## O3-type NaFeO2, transition: Néel
HSE06 fit to orders, Monte Carlo results
Néel temperature from HSE06 energy mapping: 62 K
observed: Néel temperature = 11 K (α)